First-principles data

r²SCAN gives FeCo₃Al₂(011̄2) [P3̄m1, No. 164] a γ_surf of 2.39 J m⁻².
r²SCAN gives the (1-20) surface of Y4Zr3O12 [P-1] a γ_surf of 1.10 J m⁻².